Calculated properties

Crystal & Symmetry & Case & Functional & Result \\
\hline
GaN & - & Fe–Ca defect pair (Fe$_{\mathrm{Ga}}$–Ca$_{\mathrm{Ga}}$), charge -1, spin 5/2, about Cs symmetry, nucleus: Ga with 4 N at 1.90 to 1.96 Å, 3.21 Å from the atom with the most spin, mean of 2 alike & HSE06 & e²qQ/h for ⁶⁹Ga -10.1 MHz; EFG asymmetry parameter η 0.84; spin density integrated over the atom's Voronoi cell 0.015 electrons; local s-channel spin population (PAW-sphere projection) 0.003 electrons; atomic p spin population ρ$_{p}$ (PAW sphere) 0.009 electrons; d-orbital spin population in the atom's PAW sphere 0.005 electrons \\
beta-Ga2O3 & C2/m & vanadium (V, which isn't a vacancy) on Ga's site, charge 0, spin 1, on the Ga site with 6 O at a mean 2.00 Å, about Cs symmetry, nucleus: Ga with 4 O at 1.83 to 1.86 Å, 3.33 Å from the atom with the most spin, mean of 2 alike & HSE06 & e²qQ/h for ⁶⁹Ga 14.9 MHz; EFG asymmetry parameter η 0.84; spin density integrated over the atom's Voronoi cell 0.003 electrons; local s-channel spin population (PAW-sphere projection) 0.002 electrons; atomic p spin population ρ$_{p}$ (PAW sphere) 0.002 electrons \\